| crystal | space group | case | theory | remark | calculated widest band gap in the vicinity of the Fermi level [eV] |
|---|---|---|---|---|---|
| NaMg7C12 | C2/m | dopants close together | hybrid DFT (HSE06) | doubtful: the cells may be in different spin or electronic states, so their differences needn't come from the stated change | 1.613 |